Task: estimate the a mean-field microkinetic model on RPBE//rev-vdW-DF2 (worse than guessing on published processes) result for thermal ALD of Ir on Ir(111) from Ir(Me-amd)(CO)2, then O2, then NH3 (doses: 10 Pa for 2 s then 100 Pa for 10 s then 100 Pa for 10 s, with 5 s purges, Me-amd: N,N'-dimethylacetamidinate) (remark: this model missed its lab check; the model has no sink for the precursor's carbon, so any that stays limits growth; etching, with solid C favoured; that may be false, as this functional puts deposition too far uphill; etching may be this functional's error).
Answer: net Ir deposition per ALD cycle at 200 °C -620 atoms/nm²